1. W3TeS5 [Pnma, orthorhombic]: r²SCAN formation energy -0.75 eV per atom
2. Zr3TlC2S2 [R-3m, rhombohedral]: r²SCAN formation energy -1.20 eV per atom
3. HoBeSi [P4/nmm, tetragonal]: r²SCAN formation energy -0.52 eV per atom
4. Nb2MoGe [P42/mmc]: r²SCAN formation energy -0.33 eV per atom
5. Ba35GdGe16O4 [Pm, monoclinic]: r2SCANh formation energy -0.93 eV per atom
6. RhTe [P2_1/c, monoclinic], no spin: r2SCAN+rVV10 formation energy -0.41 eV per atom
7. MgAl2Te4 [Pna2_1, orthorhombic]: r2SCAN+rVV10 formation energy -0.68 eV per atom
8. Ba3ZnRuIrO9 [P-3m1, trigonal]: r2SCAN+rVV10 formation energy -2.10 eV per atom
9. RbSrCl3 [Pnma, orthorhombic]: r²SCAN formation energy -2.60 eV per atom
10. HfSn [P2_13, cubic]: r²SCAN formation energy -0.29 eV per atom
11. Hf2TiN3 [I4/mmm]: r²SCAN formation energy -1.90 eV per atom
12. Hf2Ru3In2 [I4/mmm, tetragonal]: r²SCAN formation energy -0.52 eV per atom
13. CaPdInPb [Cmc2_1, orthorhombic]: r²SCAN formation energy -0.63 eV per atom
14. Ba5Sc2Nb14O23F2 [I4/mmm, tetragonal]: r²SCAN formation energy -2.81 eV per atom
15. LiMnP3O9 [P212121]: r2SCAN+U formation energy -2.48 eV per atom
16. LiZr2Sn3SbO13 [P2_1, monoclinic]: HSE06 formation energy -2.19 eV per atom
17. Y5Te4Se4 [P2/m, monoclinic]: r2SCAN+rVV10 formation energy -1.76 eV per atom
18. RbIn3Mo12Te5S7 [Pm, monoclinic]: r2SCAN+rVV10 formation energy -0.54 eV per atom
19. SrLa16Au24Al7 [Cm, monoclinic]: r²SCAN formation energy -0.83 eV per atom
20. Zr4Mn3Fe3Ni2 [C2/m, monoclinic]: r²SCAN formation energy -0.26 eV per atom
21. SrSi4O9 [P321]: r²SCAN formation energy -3.06 eV per atom
22. Sr3Pt2Cu [Pnma]: r²SCAN formation energy -0.67 eV per atom
23. delafossite-type CuTaN2: r²SCAN formation energy -0.70 eV per atom
24. Al2Cr4O9 [P-3c1, trigonal]: HSE06 formation energy -2.61 eV per atom
25. BiTaO4 [P2/c, monoclinic]: r²SCAN formation energy -2.40 eV per atom
26. ordered Na0.75Li0.25CO2 [P1, triclinic]: r2SCAN+rVV10 formation energy -1.69 eV per atom
27. PbZrO4 [Cmmm, orthorhombic]: r²SCAN formation energy -2.31 eV per atom
28. Zr4Ru3Si [Im-3m, cubic]: r²SCAN formation energy -0.57 eV per atom
29. CsGa3Th3Te3 [C2/m, monoclinic]: r2SCAN+rVV10 formation energy -1.11 eV per atom
30. LiAl6Sb6Br [Pmn21]: r2SCAN+rVV10 formation energy -0.40 eV per atom
31. Cu2ZnGeTe4 [I-42m]: r2SCAN+rVV10 formation energy -0.20 eV per atom
32. In16Ga15Si2P31 [Pm, monoclinic], no spin: r2SCANh formation energy -0.41 eV per atom